Calculations on the gas-phase dissociative electron attachment e⁻ + TeHI → TeH + I⁻ with CCSD(T)//ωB97X-D3(BJ) (remark: not checked against measurements) yield a 0 K thermochemical threshold energy of -1.43 eV. Calculations on the gas-phase dissociative electron attachment e⁻ + Hguan → (CH3)2CHNHC(N(CH3)2)NC(CH3)2 + H⁻ (parent molecule: N,N'-diisopropyl-N'',N''-dimethylguanidine) with r2SCAN-D4//ωB97X-D3(BJ) (remark: not checked against measurements) yield a 0 K thermochemical threshold energy of 2.79 eV. Calculations on the gas-phase dissociative electron attachment e⁻ + GeCl(OEt) → Ge(OEt)⁻ + Cl with CCSD(T)//ωB97X-D3(BJ) (remark: not checked against measurements) yield a 0 K thermochemical threshold energy of 3.60 eV. With ωB97M-V//ωB97X-D3(BJ), we obtain for the gas-phase ion-pair formation e⁻ + BH2(NEt2) → BH(NEt2)⁺ + H⁻ + e⁻ (remark: not checked against measurements) a 0 K thermochemical threshold energy of 9.73 eV. With B2GP-PLYP-D3(BJ)//ωB97X-D3(BJ), we obtain for the gas-phase ion-pair formation e⁻ + MoO2Cl(NEt2) → MoO2Cl⁻ + NEt2⁺ (rearranged) + e⁻ (remark: not checked against measurements; a ground state's spin is unsure) a 0 K thermochemical threshold energy of 6.73 eV. With r2SCAN-D4//ωB97X-D3(BJ), we obtain for the gas-phase ion-pair formation e⁻ + IrCp(CO)(NCMe) → IrCp(NCMe)⁻ + CO⁺ + e⁻ (NCMe: acetonitrile) (remark: not checked against measurements) a 0 K thermochemical threshold energy of 15.74 eV. Calculations on the gas-phase dissociative electron attachment e⁻ + WOCl → WO⁻ + Cl with CCSD(T)//ωB97X-D3(BJ) (remark: not checked against measurements; some of this molecule's thresholds have a large triples correction) yield a 0 K thermochemical threshold energy of 3.43 eV. With PBE0-D3(BJ)//ωB97X-D3(BJ), we obtain for the gas-phase ion-pair formation e⁻ + WF6(PMe3) → WF6⁻ + PMe3⁺ + e⁻ (remark: not checked against measurements) a 0 K thermochemical threshold energy of 5.29 eV. Calculations on the gas-phase dissociative electron attachment e⁻ + nBuSH → CH3CH2CH2CH2S⁻ + H (parent molecule: 1-butanethiol) with ωB97M-V//ωB97X-D3(BJ) (remark: not checked against measurements) yield a 0 K thermochemical threshold energy of 1.73 eV. With r2SCAN-D4//ωB97X-D3(BJ), we obtain for dissociative electron ionisation of an isolated VOBr2 molecule into VOBr⁺, atomic bromine and 2 outgoing electrons (remark: not checked against measurements) a 0 K thermochemical threshold energy of 12.20 eV. With PBE0-D3(BJ)//ωB97X-D3(BJ), we obtain for the gas-phase dissociative ionization e⁻ + VO(OiPr)2 → V(OiPr)2 + O⁺ + 2 e⁻ (remark: not checked against measurements) a 0 K thermochemical threshold energy of 19.56 eV. With PBE0-D3(BJ)//ωB97X-D3(BJ), we obtain for the GaF3⁻/GaF3(thf) DEA channel (gas phase, intact THF as the neutral fragment) (thf: tetrahydrofuran) (remark: not checked against measurements) a 0 K thermochemical threshold energy of -0.51 eV. With B2GP-PLYP-D3(BJ)//ωB97X-D3(BJ), we obtain for the gas-phase dissociative ionization e⁻ + Et2S → CH3CHSCH2CH3⁺ + H + 2 e⁻ (parent molecule: diethyl sulfide) (remark: not checked against measurements) a 0 K thermochemical threshold energy of 10.10 eV. With ωB97M-V//ωB97X-D3(BJ), we obtain for the gas-phase dissociative electron attachment e⁻ + Zr(SiMe3)Cl3 → Zr(SiMe3)Cl2 + Cl⁻ (remark: not checked against measurements) a 0 K thermochemical threshold energy of 1.66 eV. Calculations on the gas-phase dissociative ionization e⁻ + ZrF4(thf) → ZrF4⁺ + THF + 2 e⁻ (thf: tetrahydrofuran) with r2SCAN-D4//ωB97X-D3(BJ) (remark: not checked against measurements) yield a 0 K thermochemical threshold energy of 14.43 eV. Calculations on the gas-phase dissociative electron attachment e⁻ + FNO → NF + O⁻ with r2SCAN-D4//ωB97X-D3(BJ) (remark: not checked against measurements) yield a 0 K thermochemical threshold energy of 4.26 eV.